| Compound | Case | Functional | Remark | Isotropic ⁶³Cu hyperfine coupling a [MHz] |
|---|---|---|---|---|
| C-type Y2O3 | Cu-on-Y substitution, charge -1, spin 1/2, on the Y site with 6 O at a mean 2.28 Å, about C1 symmetry, nucleus: Cu with 4 O at 1.96 to 2.13 Å, part of the defect and with the most spin | DD-PBE0 on HSE06 geometries | transition-metal guests' couplings missed their lab check; much of the isotropic part may be the PAW potential's error; the orbital term is left out, and may be large | -320 |
| alpha-Al2O3 | complex of a Ca-on-Al substitution and an interstitial Cu atom, charge -1, spin 1/2, about C3 symmetry, nucleus: Cu with 6 O at 2.10 to 2.24 Å and 1 Al at 2.14 Å, part of the defect, 2.14 Å from the atom with the most spin | HSE06 | transition-metal guests' couplings missed their lab check; this charge is never the stable one; much of the isotropic part may be the PAW potential's error; the orbital term is left out, and may be large | 1973 |